## AlBN2 [P-4m2], +2% biaxial strain in the (110) plane
PBEsol results
bulk modulus B: 246 GPa